DFT results

crystal & symmetry & system & theory & remark & electron affinity χ [eV] & measured \\
\hline
titanium(IV) oxide(B) & #12 & (110) surface, t_film = 10.7 Å & DFT (r2SCAN) & - & 4.41 & TiO2 (phase not stated): electron affinity = 4.8 eV (single crystal, (110) face, derived from measured work function minus bulk Fermi level depth, UPS and conductivity) \\
ZrSiC2 & #156 & (11-20) surface, t_film = 6.6 Å & DFT (LDA) & - & 3.95 & - \\
CsKSiF6 & #216 & (110) surface, t_film = 9.1 Å & DFT-PBEsol & - & 1.38 & - \\
Sc2InN3 & #164 & (10-10) surface, t_film = 8.4 Å & SCAN & - & 3.36 & - \\
SnPb3S2Se2 & - & nanosheet & rSCAN & doubtful & 3.06 & - \\
Ga2SeS & R3m & sheet, 4 layers & r2SCAN+D3(BJ) & doubtful & 4.47 & - \\
α-dibismuth triselenide & - & nanosheet, 3-layer-thick film & PBEsol+D3(BJ) & - & 4.97 & - \\
3R-moly disulfide & #160 & nanosheet, thickness 1 layer & DFT (LDA) & - & 4.40 & MoS2 (P63/mmc): electron affinity = 4 eV \\